r2SCAN meta-GGA gives LaCuGa2Al (space group I-4m2) an ε″ (interband, 0.5 eV) of 37, an ε″ (interband, 0.75 eV) of 27, an ε″ (interband, 1 eV) of 31, an ε″ (interband, 1.25 eV) of 30, an ε″ (interband, 1.5 eV) of 26 and an ε″ (interband, 2 eV) of 21.

r2SCAN meta-GGA predicts that Ca5Au2Cd (space group I4/mcm) has an ε″ (interband, 0.5 eV) of 83, an ε″ (interband, 0.75 eV) of 46, an ε″ (interband, 1 eV) of 35, an ε″ (interband, 1.25 eV) of 26, an ε″ (interband, 1.5 eV) of 16 and an ε″ (interband, 2 eV) of 9.3.

r2SCAN meta-GGA predicts that Mg4PdAg2 (space group R-3m) has an ε″ (interband, 0.5 eV) of 58, an ε″ (interband, 0.75 eV) of 42, an ε″ (interband, 1 eV) of 51, an ε″ (interband, 1.25 eV) of 35, an ε″ (interband, 1.5 eV) of 19 and an ε″ (interband, 2 eV) of 7.2.

r2SCAN meta-GGA gives Tc2Al (space group I4/mmm) an ε″ (interband, 3 eV) of 35 and an ε″ (interband, 5 eV) of 11.

r2SCAN meta-GGA gives Ca2Ni2GaC (space group Immm) an ε″ (interband, 0.5 eV) of 24, an ε″ (interband, 0.75 eV) of 14, an ε″ (interband, 1 eV) of 12, an ε″ (interband, 1.25 eV) of 11, an ε″ (interband, 1.5 eV) of 12 and an ε″ (interband, 2 eV) of 15.

r2SCAN meta-GGA predicts that CaRh3SnGe (space group P-6m2) has an ε″ (interband, 3 eV) of 7.8 and an ε″ (interband, 5 eV) of 7.0.

r2SCAN meta-GGA gives TiPdAuZn (space group F-43m) an ε″ (interband, 3 eV) of 14 and an ε″ (interband, 5 eV) of 6.9.

r2SCAN meta-GGA predicts that Ca2Zn3Ga2 (space group C2/m) has an ε″ (interband, 0.5 eV) of 59, an ε″ (interband, 0.75 eV) of 39, an ε″ (interband, 1 eV) of 35, an ε″ (interband, 1.25 eV) of 29, an ε″ (interband, 1.5 eV) of 27 and an ε″ (interband, 2 eV) of 19.

r2SCAN meta-GGA gives MnNi4 (space group Immm) an ε″ (interband, 3 eV) of 13 and an ε″ (interband, 5 eV) of 6.4.

r2SCAN meta-GGA gives Ni4Ag2Si7 (space group C2/m) an ε″ (interband, 3 eV) of 16 and an ε″ (interband, 5 eV) of 9.2.

r2SCAN+rVV10 predicts that TeSeF (space group P-1) has an ε″ (interband, 3 eV) of 6.1 and an ε″ (interband, 5 eV) of 9.9.

r2SCAN meta-GGA gives Ca6PdPt5 (space group Cmmm) an ε″ (interband, 3 eV) of 4.8 and an ε″ (interband, 5 eV) of 3.8.